Calculated properties

transition-state theory on r2SCAN+rVV10 predicts that HfI4 adsorbed on a full inhibitor layer of ethanol (bound by EtOH + OH* → C2H5O* + H2O; 5.9 per nm²) on amorphous HfO2 with 6.7 OH per nm² (1.19 nm² cell) (remark: not checked against measurements; one patch of a glass that a learned potential made; with estimated vibrations) has a kB T² d ln k_des/dT for molecular desorption at 250 °C of 0.58 eV, a log10 of the prefactor of molecular desorption in s⁻¹ at 250 °C of 17.8, a log10(k_des/s⁻¹) for molecular desorption at 150 °C of 10.9, a log10(k_des/s⁻¹) for molecular desorption at 250 °C of 12.2 and a log10(k_des/s⁻¹) for molecular desorption at 350 °C of 13.1.
transition-state theory on r2SCAN+rVV10 predicts that diethyl sulfide adsorbed on amorphous Si3N4, surface groups: 4.3 NH2/nm² + 4.3 NH/nm² (slab cell with a surface area of 1.16 nm²) (remark: not checked against measurements; one patch of a glass that a learned potential made; the slab has a lower form) has a kB T² d ln k_des/dT for molecular desorption at 250 °C of 0.55 eV, a log10 of the prefactor of molecular desorption in s⁻¹ at 250 °C of 16.3, a log10(k_des/s⁻¹) for molecular desorption at 150 °C of 9.7, a log10(k_des/s⁻¹) for molecular desorption at 250 °C of 10.9, a log10(k_des/s⁻¹) for molecular desorption at 350 °C of 11.8 and a log10(k_des/s⁻¹) for molecular desorption at 450 °C of 12.4.
transition-state theory on rev-vdW-DF2//r2SCAN+rVV10 gives isopropanol adsorbed on bare Mo(110) (1.12 nm² cell) (remark: this method missed its lab check on desorption) a kB T² d ln k_des/dT for molecular desorption at 250 °C of 0.94 eV, a log10(k_des/s⁻¹) for molecular desorption at 150 °C of 5.6, a log10(k_des/s⁻¹) for molecular desorption at 250 °C of 7.8, a log10(k_des/s⁻¹) for molecular desorption at 350 °C of 9.2 and a log10(k_des/s⁻¹) for molecular desorption at 450 °C of 10.2.
transition-state theory on r2SCAN+rVV10 gives tricarbonyl(trimethylenemethane)ruthenium adsorbed on a full inhibitor layer of acetic acid (bound by AcOH + OH* → C2H3O2* + H2O; 4.1 per nm²) on amorphous TiO2 with 4.1 OH per nm² (1.46 nm² cell) (remark: not checked against measurements; one patch of a glass that a learned potential made; with estimated vibrations) a kB T² d ln k_des/dT for molecular desorption at 250 °C of 0.68 eV, a log10 of the prefactor of molecular desorption in s⁻¹ at 250 °C of 17.6, a log10(k_des/s⁻¹) for molecular desorption at 150 °C of 9.5, a log10(k_des/s⁻¹) for molecular desorption at 250 °C of 11.0 and a log10(k_des/s⁻¹) for molecular desorption at 350 °C of 12.1.
transition-state theory on ωB97M-V//r2SCAN+rVV10 gives Mo(CO)6 adsorbed on a full inhibitor layer of butylphosphonic acid (bound by BuPO3H2 + OH* → PC4H10O3* + H2O; 3.4 per nm²) on a-SiO2 with an OH site density of 4.1 sites/nm² (slab cell with a surface area of 1.45 nm²) (remark: not checked against measurements; one patch of a glass that a learned potential made; the slab has a lower form; with estimated vibrations) a kB T² d ln k_des/dT for molecular desorption at 250 °C of 0.67 eV, a log10(k_des/s⁻¹) for molecular desorption at 150 °C of 8.4, a log10(k_des/s⁻¹) for molecular desorption at 250 °C of 10.0 and a log10(k_des/s⁻¹) for molecular desorption at 350 °C of 11.0.
transition-state theory on optB88-vdW//r2SCAN+rVV10 gives isopropoxodimethylaluminium adsorbed on a full inhibitor layer of aniline (bound by aniline → C6H6N* + ½ H2; 1.9 per nm²) on bare ruthenium(0001) (slab cell with a surface area of 1.57 nm²) (remark: not checked against measurements; with estimated vibrations) a kB T² d ln k_des/dT for molecular desorption at 250 °C of 1.84 eV, a log10(k_des/s⁻¹) for molecular desorption at 150 °C of -2.4, a log10(k_des/s⁻¹) for molecular desorption at 250 °C of 1.9 and a log10(k_des/s⁻¹) for molecular desorption at 350 °C of 4.7.
transition-state theory on r2SCAN+rVV10 gives AlCl3 adsorbed on a full inhibitor layer of butanethiol (bound by BuSH → C4H9* + S* + ½ H2; 2.7 per nm²) on bare W(110) (1.48 nm² cell) (remark: not checked against measurements; the inhibitors move aside, over an unknown barrier; with estimated vibrations) a kB T² d ln k_des/dT for molecular desorption at 250 °C of 1.75 eV, a log10 of the prefactor of molecular desorption in s⁻¹ at 250 °C of 16.7, a log10(k_des/s⁻¹) for molecular desorption at 150 °C of -4.1, a log10(k_des/s⁻¹) for molecular desorption at 250 °C of -0.1 and a log10(k_des/s⁻¹) for molecular desorption at 350 °C of 2.6.
transition-state theory on r2SCAN+rVV10 predicts that (dimethylamino)trimethylsilane adsorbed on disordered RuO2 layer on Ru(0001), with 3.8 OH per nm² (a model of ruthenium's native oxide) (1.57 nm² cell) (remark: not checked against measurements; includes a change of the surface's moments; includes a rearrangement of the surface; one patch of a glass that a learned potential made) has a kB T² d ln k_des/dT for molecular desorption at 250 °C of 1.45 eV, a log10 of the prefactor of molecular desorption in s⁻¹ at 250 °C of 19.8, a log10(k_des/s⁻¹) for molecular desorption at 150 °C of 2.5, a log10(k_des/s⁻¹) for molecular desorption at 250 °C of 5.8, a log10(k_des/s⁻¹) for molecular desorption at 350 °C of 8.0 and a log10(k_des/s⁻¹) for molecular desorption at 450 °C of 9.6.
transition-state theory on rev-vdW-DF2//r2SCAN+rVV10 gives HfCl4 adsorbed on a full inhibitor layer of acetylacetone (enol) (bound by Hacac → C5H7O2* + ½ H2; 2.4 per nm²) on bare platinum(111) (slab cell with a surface area of 1.67 nm²) (remark: not checked against measurements; with estimated vibrations) a kB T² d ln k_des/dT for molecular desorption at 250 °C of 0.75 eV, a log10(k_des/s⁻¹) for molecular desorption at 150 °C of 8.2, a log10(k_des/s⁻¹) for molecular desorption at 250 °C of 9.9 and a log10(k_des/s⁻¹) for molecular desorption at 350 °C of 11.1.
transition-state theory on r2SCAN+rVV10 predicts that dicarbonyl(methylcyclopentadienyl)(nitrosyl)molybdenum adsorbed on bare Co(0001) (0.84 nm² cell) has a kB T² d ln k_des/dT for molecular desorption at 250 °C of 3.24 eV, a log10 of the prefactor of molecular desorption in s⁻¹ at 250 °C of 20.5, a log10(k_des/s⁻¹) for molecular desorption at 150 °C of -18.1, a log10(k_des/s⁻¹) for molecular desorption at 250 °C of -10.7, a log10(k_des/s⁻¹) for molecular desorption at 350 °C of -5.7 and a log10(k_des/s⁻¹) for molecular desorption at 450 °C of -2.2.
transition-state theory on rev-vdW-DF2//r2SCAN+rVV10 predicts that trichloro(cyclopentadienyl)hafnium adsorbed on amorphous Ta2O5 with 4.7 OH per nm² (1.27 nm² cell) (remark: not checked against measurements; includes a surface proton's move; one patch of a glass that a learned potential made; the slab has a lower form) has a kB T² d ln k_des/dT for molecular desorption at 250 °C of 1.69 eV, a log10(k_des/s⁻¹) for molecular desorption at 150 °C of -1.3, a log10(k_des/s⁻¹) for molecular desorption at 250 °C of 2.5, a log10(k_des/s⁻¹) for molecular desorption at 350 °C of 5.1 and a log10(k_des/s⁻¹) for molecular desorption at 450 °C of 7.0.
transition-state theory on r2SCAN+rVV10 gives aniline adsorbed on bare copper(111) (slab cell with a surface area of 0.88 nm²) a kB T² d ln k_des/dT for molecular desorption at 250 °C of 1.08 eV, a log10 of the prefactor of molecular desorption in s⁻¹ at 250 °C of 17.2, a log10(k_des/s⁻¹) for molecular desorption at 150 °C of 4.3, a log10(k_des/s⁻¹) for molecular desorption at 250 °C of 6.8, a log10(k_des/s⁻¹) for molecular desorption at 350 °C of 8.4 and a log10(k_des/s⁻¹) for molecular desorption at 450 °C of 9.6.